First-principles data

beta-tin Si in I41/amd, (110) surface, 10.2 Å film
functional: DFT (LDA)
work function: 5.04 eV
measured: Si (Fd-3m): work function 4.7 eV (single crystal, (110) face, clean reconstructed surface)

PtHg$_4$ in Im$\bar{3}$m, No. 229, neutral H$_{i}$ center, 25-atom supercell, Hg-rich conditions
functional: DFT (PBE)
formation energy: 0.76 eV

Sc$_2$InN$_3$ in P$\bar{3}$m1, No. 164, (10$\bar{1}$0) face, d$_{slab}$ = 8.4 Å
functional: DFT (r2SCAN)
surface energy: 3.04 J/m²

SnO (stannous oxide) in Pmn2$_1$, No. 31, 2D form, 4 monolayers
functional: PBE+D3(BJ)
ionization energy: 4.89 eV
measured: SnO (P4/nmm): ionisation energy 4.65 eV (film, p-type, measured in air, photoelectron spectroscopy in air)